DFT results

Formula & Case & Functional & Remark & Result \\
\hline
reaction Ru(PF$_{3}$)* → Ru* + PF$_{3}$* on Al-terminated RuAl(100) & - & optB88-vdW//rev-vdW-DF2 & the same calculation in rev-vdW-DF2 missed its lab check & activation energy (E$_{a}$) relative to the adsorbed reactant state 1.49 eV \\
gaseous ZnCl(hmds)⁻ & doublet, anion of: (bis(trimethylsilyl)amido)chlorozinc & ωB97X-D3(BJ) & - & interatomic distance d(Zn-Cl) 2.303 angstrom; interatomic distance d(Zn-N) 1.972 angstrom; θ_Cl-Zn-N 113 deg \\
tetragonal polymorph of ZrO$_{2}$ (P42/nmc) with 12.5% of its cation sites taken by Gd and 12.5% by Nb & unstressed, disorder represented by a single Zr$_{24}$Gd$_{4}$Nb$_{4}$O$_{64}$ quasirandom cell & HSE06 & not checked against measurements & one third of the trace of the optical dielectric tensor 4.72 \\
amorphous InGaZnO$_{4}$ (a-InGaZnO$_{4}$) & Ga atom (bonded to 4 O; 3.61 Å from the defect) at interstitial H (charge -1; as H on metal; nearest metals In at 1.7 Å, Ga at 1.9 Å, Ga at 2.9 Å, In at 3.4 Å and In at 3.5 Å) & LAK on r2SCAN geometries & such values missed their lab check; a learned potential made the glass; usually not the lowest form at this charge; the sign means little, as η is near 1 & ⁷¹Ga quadrupole coupling constant (C_Q) 16.2 MHz \\
slab model of the tetragonal HfO$_{2}$ (112) surface (P42/nmc, free-standing, 8 cation layers) & indexed with a = 3.6 Å, b = 3.6 Å, c = 5.2 Å, O adatoms in a peroxo configuration, 1 per 36 Å² cell on each face & one-shot HSE06 on r2SCAN+rVV10 orbitals and geometries & not checked against measurements; the k-mesh can miss a band edge & ionization potential (IP) at the face with the higher vacuum level 7.75 eV; ionisation energy on the lower-vacuum-level side 6.69 eV; electron affinity χ on the side with the higher vacuum level 3.24 eV; lower-vacuum-level-side electron affinity 2.17 eV; calculated bandgap (counting any surface states) 4.51 eV \\
gas-phase reaction Si(SH)4 → Si(SH)3 + SH & - & ωB97M-V//PBE0-D3(BJ) & not checked against measurements & enthalpy of bond dissociation at 298 K 367.3 kJ mol⁻¹; Δ$_{r}$G (298 K, 1 bar) 318 kJ mol⁻¹; Δ$_{r}$G (500 K, 1 bar) 285 kJ mol⁻¹; Δ$_{r}$G (700 K, 1 bar) 252 kJ mol⁻¹ \\
gaseous OsO & - & r2SCAN-D4//PBE0-D3(BJ) & spin-orbit coupling is treated only roughly; a ground state's spin is unsure & energy of the broken-symmetry singlet relative to the quintet 8.9 kJ/mol; E(S=1) − E(S=2) 11.8 kJ mol⁻¹ \\
gaseous CaH2⁻ & doublet, anion of: calcium dihydride & ωB97X-D3(BJ) & - & zero-point vibrational energy 0.164 eV \\
gaseous InFBr2⁺ & doublet, cation of: dibromofluoroindium & ωB97X-D3(BJ) & - & In Hirshfeld charge 0.93 e; F Hirshfeld charge -0.25 e; Hirshfeld (stockholder) charge of each Br atom 0.16 e; Hirshfeld spin population on the In atom 0.01; Hirshfeld spin population on the F atom 0.00; unpaired spin population on each bromine from Hirshfeld analysis 0.50 \\
(101)-oriented α-cristobalite SiO$_{2}$ with a single-silanol surface concentration of 4.9 × 10¹⁴ cm⁻² & surface O atom (bonded to Si; accepting an H bond from N, accepting 2 H bonds from O; level with the adsorbate-free surface's top heavy atom) beside reacted HNEt2 (turned into C4H12N (with H from the slab, with no bond to the surface)), surface coverage 0.61 nm⁻² & PBEsol ΔSCF on r2SCAN+rVV10 geometries & its lab check passed, but had no case like this; other products may be lower & BE(O 1s) relative to E$_{vac}$ of the surface prior to adsorption (single-line experimental calibration) 535.86 eV; binding energy offset of the oxygen 1s photoemission peak from the substrate's own peak -2.08 eV \\
isolated F⁰–Te⁰ atom pair & zero of energy at infinitely separated atoms, lowest electronic state obtained & scalar-relativistic CCSD(T) & not checked against measurements & interaction energy at a separation of 1.1 Å 43.47 eV; interaction energy at a separation of 1.2 Å 23.93 eV; interaction energy at a separation of 1.3 Å 12.09 eV; interaction energy at a separation of 1.4 Å 5.005 eV; interaction energy at a separation of 1.5 Å 0.844 eV; interaction energy at a separation of 1.6 Å -1.520 eV \\
Al-doped polar orthorhombic Hf$_{0.5}$Zr$_{0.5}$O$_{2}$ (Pca2₁) with Al on 6.25% of cation sites and charge-compensating vacancies on 1.56% of O sites & single-domain (111) epitaxial film at +1% in-plane biaxial strain, single Hf$_{15}$Zr$_{15}$Al$_{2}$O$_{63}$ SQS, 1 ∥ long axis, 3 ∥ polarization defined relative to the fluorite phase & LDA & not checked against measurements & effective piezoelectric coefficient d$_{33}$,f of a clamped film along the film normal -0.82 pm/V \\